| compound | system | method | remark | enthalpy relative to the separated reactants at 298 K [kJ/mol] |
|---|---|---|---|---|
| product complex of the gas-phase reaction Ru(C2H5)Cp(CO)2 + Si(OH)3(Si(OH)3) → Ru(Si(OH)3)(C2H5)(CO)2 + Si(OH)3(cyclo[CHCHCHCHCH]) | singlet; second reactant: a molecular model of an oxygen vacancy, which is an Si-Si bond; surface modeled: silica | PW6B95-D3(BJ)//ωB97X-D3(BJ) | not checked against measurements | -18.2 |
| pre-reaction adduct of Sc(N(CH3)2)3 and N2H4 on the gas-phase protolysis path yielding Sc(N(CH3)2)2(NH2NH) + HN(CH3)2 | singlet | r2SCAN-D4//ωB97X-D3(BJ) | not checked against measurements | -115.2 |
| reactant complex of the gas-phase abstraction Ru(CH2CHCHCH2)(PhEt) + O → Ru(cyclo[C(CHCH3)CHCHCHCHCH])(CH2CHCHCH2) + OH | triplet; PhEt: ethylbenzene | PW6B95-D3(BJ)//ωB97X-D3(BJ) | not checked against measurements | -205.8 |
| reactant complex of the gas-phase abstraction Ta((CH3)3CN)(N(CH3)2)3 + CH3 → Ta(CH3C(CH2)(CH3)N)(N(CH3)2)3 + CH4 | doublet | r2SCAN-D4//ωB97X-D3(BJ) | not checked against measurements | -4.4 |
| product complex of the gas-phase ligand exchange Ta((CH3)3CN)(N(CH3)2)3 + SiH(CH3)3 → TaH((CH3)3CN)(N(CH3)2)2 + Si(CH3)3(N(CH3)2) | singlet | PBE0-D3(BJ)//ωB97X-D3(BJ) | not checked against measurements | 0.6 |
| reactant complex of the gas-phase abstraction Ru(dmbd)(CO)3 + F → Ru(CH3C(CH2)C(CH2)CH2)(CO)3 + HF | doublet; dmbd: 2,3-dimethylbutadiene | ωB97M-V//ωB97X-D3(BJ) | not checked against measurements | -190.1 |
| intermediate of the gas-phase ligand exchange Ni(acac)2 + Al(CH3)2Cl → Ni(acac)Cl + Al(acac)(CH3)2 | triplet, with both the old and the new bonds; acac: acetylacetonate | ωB97M-V//ωB97X-D3(BJ) | not checked against measurements; a ground state's spin is unsure | -155.2 |
| product complex of the gas-phase oxygen transfer MoBr4 + N2O → MoOBr4 + N2 | triplet | PW6B95-D3(BJ)//ωB97X-D3(BJ) | not checked against measurements | -208.7 |
| intermediate complex on the reactant side of the transition state for the gas-phase insertion SiCl(CH3)3 + GeH2 → CH3GeH2SiCl(CH3)CH3 | singlet | ωB97M-V//ωB97X-D3(BJ) | not checked against measurements | -41.4 |
| the reactant complex of the gas-phase protolysis RhCl3 + H2O2 → Rh(OOH)Cl2 + HCl | singlet | PBE0-D3(BJ)//ωB97X-D3(BJ) | not checked against measurements; a ground state's spin is unsure | -94.8 |
| reactant complex of the gas-phase abstraction Ir(EtCp)(CO)2 + CH3 → Ir(cyclo[C(CH2CH2)CHCHCHCH])(CO)2 + CH4 | doublet | PBE0-D3(BJ)//ωB97X-D3(BJ) | not checked against measurements | -6.4 |
| reactant complex (RC) of Ir(Me-amd)(CO)2 + CH3OH → IrH(Me-amd)(CH3O)(CO)2, a gas-phase oxidative addition | singlet; Me-amd: N,N'-dimethylacetamidinate | PBE0-D3(BJ)//ωB97X-D3(BJ) | not checked against measurements | -26.4 |
| the reactant complex of the gas-phase protolysis NbF5 + CH3CH2OH → Nb(CH3CH2O)F4 + HF | singlet | PW6B95-D3(BJ)//ωB97X-D3(BJ) | not checked against measurements | -93.3 |
| exit-channel complex of the gas-phase HfF4 + GeH4 → HfHF3 + GeH3F ligand exchange | singlet | r2SCAN-D4//ωB97X-D3(BJ) | not checked against measurements | 105.3 |
| product complex of the gas-phase ligand exchange V(N(CH3)2)4 + AlCl3 → V(N(CH3)2)3Cl + Al(N(CH3)2)Cl2 | doublet | PBE0-D3(BJ)//ωB97X-D3(BJ) | not checked against measurements | -179.9 |
| reactant complex of the gas-phase protolysis WH2Cp2 + CH3C(O)OH → WH(CH3C(O)O)Cp2 + H2 | singlet | ωB97M-V//ωB97X-D3(BJ) | not checked against measurements | -39.1 |
| exit-channel complex of the gas-phase WOCl4 + In(CH3)3 → WO(CH3)Cl3 + In(CH3)2Cl ligand exchange | singlet | PBE0-D3(BJ)//ωB97X-D3(BJ) | not checked against measurements | -129.6 |
| pre-reactive complex for gas-phase ligand exchange between MoOF4 and Al(C2H5)3 to form MoO(C2H5)F3 and Al(C2H5)2F | singlet | r2SCAN-D4//ωB97X-D3(BJ) | not checked against measurements | -44.8 |
| product complex of the gas-phase silylation Co(acac)2 + SiH2Cl2 → Co(SiHCl2)(acac) + Hacac | quartet; Hacac: acetylacetone (enol), acac: acetylacetonate | PBE0-D3(BJ)//ωB97X-D3(BJ) | not checked against measurements | 47.8 |
| initial complex [Sc(N(CH3)2)3, H] of the gas-phase abstraction channel giving Sc(CH3NCH2)(N(CH3)2)2 + H2 | doublet | r2SCAN-D4//ωB97X-D3(BJ) | not checked against measurements | -115.1 |
| gas-phase adduct of Ti(CH3)Cl3 with N2H4 preceding protonolysis to Ti(NH2NH)Cl3 and CH4 | singlet | PBE0-D3(BJ)//ωB97X-D3(BJ) | not checked against measurements | -73.0 |
| gas-phase adduct of AlF3 with CH3CH2OH preceding protonolysis to Al(CH3CH2O)F2 and HF | singlet | r2SCAN-D4//ωB97X-D3(BJ) | not checked against measurements | -151.1 |
| reactant complex of the gas-phase oxygen transfer Ir(hfac)(CO) + N2O → IrO(hfac)(CO) + N2 | singlet; hfac: hexafluoroacetylacetonate | r2SCAN-D4//ωB97X-D3(BJ) | not checked against measurements; strong spin-orbit coupling is left out | -153.7 |
| the reactant complex of the gas-phase abstraction Ta(CH3)3Cl2 + Cl → Ta(CH2)(CH3)2Cl2 + HCl | doublet | PBE0-D3(BJ)//ωB97X-D3(BJ) | not checked against measurements | -40.1 |
| reactant complex of the gas-phase abstraction Sc(MeCp)3 + CH3 → Sc(cyclo[C(CH2)CHCHCHCH])(MeCp)2 + CH4 | doublet | PW6B95-D3(BJ)//ωB97X-D3(BJ) | not checked against measurements | -5.0 |
| the product complex of the gas-phase ligand exchange Mo(CH2CHCH2)4 + Si2H6 → MoH(CH2CHCH2)3 + CH2CHCH2SiH2SiH3 | singlet | ωB97M-V//ωB97X-D3(BJ) | not checked against measurements | -15.9 |
| intermediate in the gas-phase ligand-exchange reaction Pt(CH2CHCH2)2 + Si2H6 → PtH(CH2CHCH2) + CH2CHCH2SiH2SiH3 | singlet, whose only reacting bonds are the old Pt-C and the new Pt-H | PW6B95-D3(BJ)//ωB97X-D3(BJ) | not checked against measurements | -11.6 |
| the product complex of the gas-phase protolysis Ir(CH3O)2F4 + CH3OH → Ir(CH3O)3F3 + HF | quartet | r2SCAN-D4//ωB97X-D3(BJ) | not checked against measurements; strong spin-orbit coupling is left out | -66.6 |
| reactant complex of the gas-phase oxidative addition NbCp(CO)3 + H2O → NbHCp(OH)(CO)3 | singlet | ωB97M-V//ωB97X-D3(BJ) | not checked against measurements | -74.8 |
| post-reaction complex of the abstraction TiBr4 + GeH3 → TiBr3 + GeH3Br in the gas phase | doublet | ωB97M-V//ωB97X-D3(BJ) | not checked against measurements | -130.9 |
| the reactant complex of the gas-phase addition MoO2(acac)2 + BH3 → MoH(O)(BH2O)(acac)2 | singlet; acac: acetylacetonate | r2SCAN-D4//ωB97X-D3(BJ) | not checked against measurements | -97.8 |